Computed values

copper on the gallium site with added hydrogen near the interface of a-SiO2 on a-InGaZnO4, at a depth of 2.8 Å in amorphous InGaZnO4 from interface 1 by r2SCAN meta-GGA (remark: one site in one model; includes a wider rearrangement of the stack; not checked against measurements) → binding energy Eb referenced to an isolated H atom, positive for a bound state, with the defect charge unchanged at -1 2.97 eV, energy released on binding a free H atom, with the Fermi level at mid-gap of amorphous InGaZnO4 4.17 eV, energy gain on capture of a free H atom (positive if bound), Fermi level at the a-InGaZnO4 conduction band minimum 3.41 eV
nitrogen on the oxygen site with added hydrogen near the interface of a-Al2O3 on a-InGaZnO4, at a depth of 2.7 Å in amorphous Al2O3 from interface 1 by HSE06 hybrid DFT (remark: one site in one model; includes a wider rearrangement of the stack; an unsure charge correction; its depth differs with its charge; the passivant doesn't stay bonded at the defect; not checked against measurements) → binding energy Eb referenced to an isolated H atom, positive for a bound state, with the defect charge unchanged at +4 2.96 eV
Si on Ga's site with added H near the interface of Al2O3 on GaN(0001), 3.5 Å into the GaN from interface 1, the Ga face, (0001), of GaN against Al2O3 by HSE06 hybrid DFT (remark: one site in one model; not checked against measurements) → BE w.r.t. free H atom (positive = bound, EF at GaN CB edge) 1.24 eV
an O vacancy with added H near the interface of amorphous Al2O3 on bixbyite In2O3(001), 0.0 Å into the amorphous Al2O3 from interface 2 by r2SCAN meta-GGA (remark: one site in one model; a nearby site is lower; a lower state of another sort isn't counted; the passivant doesn't stay bonded at the defect; its depth differs with its charge; not checked against measurements) → binding energy Eb referenced to an isolated H atom, positive for a bound state, with the defect charge unchanged at +1 3.71 eV